DFT-PBE run on BaNiOSe in Cmcm, orthorhombic, uniaxially strained by -0.5% along [100] finished: calculated energy band gap = 0.00 eV
GW (G₀W₀@PBEsol) run on ScInN2 in R-3m finished: calculated direct band gap = 3.369 eV
DFT-PBEsol run on WIr₃O₈ in Cmmm, orthorhombic (remark: doubtful: it includes the strain energy of another functional's geometry) finished: formation energy from the elements = -1.15 eV/atom
PET-OMAD-S (machine-learned potential) run on Ta₂WC₃ in C2/m, monoclinic, uniaxially strained by -1.2% along [010] finished: atomic volume = 10.7 Å³/atom
DFT-r2SCAN run on ordered Al₀.₂₅In₀.₇₅As in P4̄3m, cubic finished: atomic volume = 26.9 Å³/atom
DFT-PBEsol run on HfTiSi2 in Pmc21, +2.4% uniaxial strain along [100] finished: D(E) averaged from about 0.2 eV below to about 0.2 eV above E_F = 0.264 states/eV per atom, total energy per atom referenced to zero strain = 5.304 meV/atom, applied uniaxial stress (σ > 0 for tension) = 4.781 GPa
PBE0@PBE run on ordered SnS₁.₅Se₀.₅ in P3m1, trigonal, (0001) in-plane biaxial strain of +0.5% finished: calculated energy band gap = 2.04 eV
GW (G₀W₀@PBE) run on GeSiO4 in P-421m finished: calculated energy band gap = 4.99 eV